[HSE06 hybrid DFT] ordered CeMnSi0.25Ge0.75 (I4mm), at 15 GPa: computed band gap = 0.0 eV
[LDA+U] Au3VS2Te2 (Cmm2): computed band gap = 0.5 eV
[GW (G₀W₀@r²SCAN)] Hg2Cd2S3Se (P3m1): computed band gap = 0.7 eV
[PBEsol0] Ba2ZrPbO6 (Fm-3m), -1% uniaxial strain along [111]: computed band gap = 4.6 eV
[evGW0@r²SCAN] Ba3Hf2O7 (I4/mmm): computed band gap = 5.0 eV
[DFT-LDA] MoPt2-type VPt2, -1.5% biaxial strain in the (010) plane: computed band gap = 0.0 eV
[mBEEF] Cd6SSe5 (P3m1): computed band gap = 1.3 eV
[AK13] AgNaCdSiS4 (I-4): computed band gap = 3.0 eV